B3LYP-D4/C-PCM gives the intermediate state in Ti-O bond cleavage by HCl(aq) in TiO₂ modeled as the cluster Ti(OH)₂F-OTi(OH)₃ (3 further explicit waters, etchant at 1 mol/L, its parts already together, a path on which the metal first binds the new group; at this point: with the bond whole and a new group other than water on the metal) a Ti–O(leaving group) distance of 2.020 Å, a Ti–Cl bond distance (new bond) of 2.394 Å and a ∠(new bond, bond to LG) of 157 °.